Calculated properties

compound; space group; system; method; remark; result
monoclinic GaIMgSe₂; No. 10; -; r2SCAN; -; directional harmonic mean hole mass ⟨1/mh*⟩⁻¹ 0.410 m_0
trigonal AlInN₃Y; No. 156; -3% biaxial strain in (0001), no Poisson relaxation; r2SCAN; -; directional harmonic mean hole mass ⟨1/mh*⟩⁻¹ 0.714 m_0
MgZn3O4; Cc; -1% biaxial strain in the (001) plane; GLLB-SC; -; directional harmonic mean hole mass ⟨1/mh*⟩⁻¹ 1.011 m_0
trigonal GeSbScSe₅Sn; No. 156; (0001) plane strained biaxially by +1%; rVV10; -; "directional harmonic mean hole mass ⟨1/mh*⟩⁻¹ 0.651 m_0; E(ε) − E(0) 1.457 meV/atom; ⟨σ∥⟩ (tension positive) 0.879 GPa"
monoclinic Mo₂STe₇W₂; No. 6; uniaxially strained by -1% along [100]; r2SCAN; doubtful; directional harmonic mean hole mass ⟨1/mh*⟩⁻¹ 1.990 m_0
AlN; F-43m; -; GLLB-SC; -; directional harmonic mean hole mass ⟨1/mh*⟩⁻¹ 0.725 m_0
ScInN2; C2/m; -; LDA; doubtful; directional harmonic mean hole mass ⟨1/mh*⟩⁻¹ 0.593 m_0
tetragonal O₄Pb₃; No. 135; uniaxially strained by -2% along [100]; PBEsol; -; "directional harmonic mean hole mass ⟨1/mh*⟩⁻¹ 1.095 m_0; E(ε) − E(0) -0.002 meV/atom; σ (uniaxial, tension positive) 0.020 GPa"
trigonal Lu₂O₉Sc₃Y; No. 156; (0001) plane strained biaxially by -1.5%; MS2; doubtful: the cell isn't fully relaxed; "directional harmonic mean hole mass ⟨1/mh*⟩⁻¹ 1.016 m_0; E(ε) − E(0) 5.459 meV/atom; ⟨σ∥⟩ (tension positive) -4.966 GPa"
monoclinic ordered Sb₂Se₁.₅Te₁.₅; No. 6; uniaxially strained by -2% along [100]; GLLB-SC; doubtful; directional harmonic mean hole mass ⟨1/mh*⟩⁻¹ 0.285 m_0
tetragonal InLiTe₂; No. 115; -; MS2; -; directional harmonic mean hole mass ⟨1/mh*⟩⁻¹ 0.361 m_0
tetragonal BrClF₂Pb₂; No. 99; uniaxially strained by -3% along [100]; PBE; doubtful; directional harmonic mean hole mass ⟨1/mh*⟩⁻¹ 1.573 m_0
monoclinic ordered MgI₀.₂₅Br₁.₇₅; No. 8; -; r2SCAN; -; directional harmonic mean hole mass ⟨1/mh*⟩⁻¹ 1.150 m_0
tetragonal O₂Si; No. 119; (100) plane strained biaxially by -0.75%; PBEsol; doubtful; directional harmonic mean hole mass ⟨1/mh*⟩⁻¹ 1.971 m_0
TiVO4; P21/m; -3% biaxial strain in the (100) plane; PBE+U; doubtful: the cells may differ in a second way, such as a distortion that only some of them made, so their differences needn't come from the stated change; directional harmonic mean hole mass ⟨1/mh*⟩⁻¹ 7.468 m_0
B2 BrRb; -; uniaxially strained by +2.25% along [110]; PW91; doubtful; directional harmonic mean hole mass ⟨1/mh*⟩⁻¹ 1.141 m_0
tetragonal O₃PbZr; No. 99; (001) plane strained biaxially by -2%; r²SCAN+rVV10; -; directional harmonic mean hole mass ⟨1/mh*⟩⁻¹ 0.542 m_0
tetragonal ordered Hf₀.₂₅Zr₀.₇₅O₂; No. 121; -; PBE; doubtful; directional harmonic mean hole mass ⟨1/mh*⟩⁻¹ 1.562 m_0
tetragonal AlBi₂O₆Sc; No. 123; under an applied pressure of 4 GPa; PBE; doubtful; directional harmonic mean hole mass ⟨1/mh*⟩⁻¹ 1.467 m_0
cubic perovskite AlO₃Y; -; -; r2SCAN; -; "directional harmonic mean hole mass ⟨1/mh*⟩⁻¹ 0.756 m_0; Voigt–Reuss–Hill shear modulus 154.4 GPa; Hill-averaged Young's modulus 376.0 GPa; C11 408.9 GPa; C12 128.2 GPa"
rhombohedral Ga₂HgO₆Sr₂; No. 166; with the lattice vectors of Ba₂HgGa₂O₆; PBE+D3; doubtful; directional harmonic mean hole mass ⟨1/mh*⟩⁻¹ 1.288 m_0
monoclinic HfPtS₄; No. 10; -; r²SCAN+rVV10; -; directional harmonic mean hole mass ⟨1/mh*⟩⁻¹ 0.659 m_0
RbCaHfNbO6; F-43m; -; PBEsol; doubtful; directional harmonic mean hole mass ⟨1/mh*⟩⁻¹ 1.360 m_0
NbS2Cl2; C2/m; -3.6% uniaxial strain along [001]; WC; -; directional harmonic mean hole mass ⟨1/mh*⟩⁻¹ 1.957 m_0